First-principles data

H adatom on Cp-covered Ru(0001) (1.3 Cp nm⁻²), A = 1.59 nm²; rev-vdW-DF2; shortest interfacial H–Ru bond, adsorbate H to surface Ru: 1.90 angstrom